Relaxed structures from a DFT study of the aqueous cleavage of the Ge-H bond of GeH2(SiH3)-H (a cluster model of SiGe) by F⁻; 3 further explicit waters

They can include metastable forms and fragments. Learned potentials proposed many of the starting structures.

The reactants' complex (1 F, 1 Ge, 12 H, 3 O and 1 Si atoms, charge -1, singlet), relaxed in B3LYP-D4 in a continuum of water:
18
pbc="F F F"
Si 1.677 0.548 -1.629
Ge -0.209 1.735 -0.768
H -0.321 3.112 -1.456
F -0.622 -1.527 1.483
O -2.711 -0.016 1.745
O -0.848 -2.648 -0.839
O 1.564 -0.277 2.086
H 1.669 0.602 -3.115
H 2.939 1.166 -1.145
H 1.655 -0.877 -1.212
H -0.08 1.973 0.749
H -1.517 0.962 -1.029
H -1.901 -0.593 1.64
H -2.647 0.619 1.016
H -0.018 -2.472 -1.305
H -0.735 -2.209 0.052
H 1.386 0.652 1.882
H 0.718 -0.751 1.844

The products' complex (1 F, 1 Ge, 12 H, 3 O and 1 Si atoms, charge -1, singlet), relaxed in B3LYP-D4 in a continuum of water:
18
pbc="F F F"
Si 0.381 -0.052 1.346
Ge -0.971 -0.144 -0.614
H 2.506 0.733 -1.252
F -1.499 -2.085 0.286
O -0.607 1.594 -1.404
O -1.172 3.52 0.383
O 0.344 -3.875 0.025
H -0.469 -0.142 2.563
H 1.165 1.212 1.434
H 1.343 -1.185 1.368
H -0.51 -0.999 -1.808
H -2.478 0.135 -0.515
H 2.318 0.04 -1.504
H 0.328 1.661 -1.652
H -0.515 3.423 1.087
H -0.936 2.812 -0.28
H -0.365 -3.177 0.132
H 1.138 -3.472 0.406
